{"formula": "Ge vacancy near the interface between SiO2 and relaxed Si0.25Ge0.75(001)", "case": "4.7 Å into the Si0.25Ge0.75 from interface 2, at a site bonded to 3 Ge + 1 Si", "xc": "TASK", "remark": "one site in one model; includes a wider rearrangement of the stack; not converged with the cell's size; a broken-symmetry spin state; the same calculation in HSE06 missed its lab check", "thermodynamic charge transition level ε(-1/-2) referenced to the Si0.25Ge0.75 valence band maximum [eV]": 0.58}